Computed values

Task: estimate the WC result for UFeS3 (space group No. 63) (uniaxial strain ∥ [001]: +2.4%).
Answer: D(E) averaged from about 0.2 eV below to about 0.2 eV above EF 1.350 states/eV per atom, spin polarization near EF 91.53 % and highest spin moment of any atom 1.747 Bohr magnetons

Q: What does r2SCAN give for Zr2PtPd3Si4 (space group No. 115)?
A: The computed bandgap is 0.00 eV.

Q: What does BEEF-vdW give for VSn2Se6 (space group No. 162) (remark: not the ground state; doubtful)?
A: The atomic volume is 26.4 Å³/atom.

Task: estimate the PBE0-1/3 result for La2Te2S (space group No. 166).
Answer: computed Eg (direct) 2.984 eV